Compound; Space group; Case; Theory; Remark; Result; experimental value
TiO₂ (titania); Imma, orthorhombic; N replacing O (NO) (site 1 of 2), +3% equibiaxial strain parallel to (100), N doping level 12.5%; DFT (r2SCAN); -; "net μ_spin per cell 1 μB; largest local magnetic moment (spin contribution) 0.550 μB"; -
Ti2GaAs3; P-6m2; neutral As vacancy (6-fold site), 24-atom cell; r2SCAN+rVV10; -; density of electronic states g(E) within roughly 0.4 eV on either side of the Fermi level 0.487 states/eV per atom; -
stishovite (SiO2); P42/mnm; (001) surface, 5.4 Å film; DFT (PBE); doubtful: it includes the strain energy of another functional's geometry; γ_surf 0.73 J/m2; SiO2 (amorphous): mean surface energy = 0.259 J/m² (296 K, surface in air, HF solution calorimetry)
cubic cobalt monogermanide; -; (001) slab, 7.0 Å thick; DFT (PBE); -; work function φ 4.49 eV; -